At the r2SCAN + T-matrix and Boltzmann transport level, the point defect Mo<sub>B</sub> in cubic BAs [#216] (q = -1, defect density 1×10²⁰ cm⁻³, without phonon-carrier scattering) (remark: this method missed its lab check on dopants that give free carriers) shows a LTC at 300 K with a 20 nm boundary MFP of 17.2 W/(m·K), a LTC at 300 K with a 100 nm boundary MFP of 42.0 W/(m·K) and a LTC at 300 K with a 1000 nm boundary MFP of 75.2 W/(m·K).
According to r2SCAN, the point defect Ge<sub>Mo</sub> in molybdenum silicide (MoSi<sub>2</sub>) [#139] (chemical-potential range limited by precipitation of the pure elements or by vacancies forming spontaneously, without other compounds as competing phases) (remark: not checked against measurements; may not be converged with the cell's size) has an E<sub>sol</sub>(Ge), Mo-rich, μ_Ge = E<sub>bulk</sub>(Ge) of 6.28 eV and an E<sub>sol</sub>(Ge), Si-rich, μ_Ge = E<sub>bulk</sub>(Ge) of 4.87 eV.
At the r2SCAN+rVV10//rev-vdW-DF2 level, the reaction W(CH3)6(g) + 2 SiH3CH3(g) → WSi2(s) + C2H6(g) + 6 CH4(g) (remark: this method missed its lab check, putting depositions too far uphill) shows a reaction energy (electronic) of -8.57 eV, a reaction Gibbs energy at 200 °C with all gaseous species at partial pressures of 1 bar of -10.27 eV, a reaction Gibbs energy at 300 °C with all gaseous species at partial pressures of 1 bar of -10.70 eV and a reaction Gibbs energy at 400 °C with all gaseous species at partial pressures of 1 bar of -11.10 eV.
At the ωB97M-V/SMD//B3LYP-D4 level, the first transition state in the aqueous cleavage of the In-P bond of InCl2(H2O)-PH2 (a cluster model of InP) by acid hydrolysis with H3O⁺ (3 further explicit waters, etchant at 1 mol/L, hydrolysis; at this point: H transfer) shows a Wiberg bond order between the central In and the leaving P of 0.75, a central In atomic charge (IAO) of 1.18 e and a q<sub>IAO</sub>(leaving P) of 0.01 e.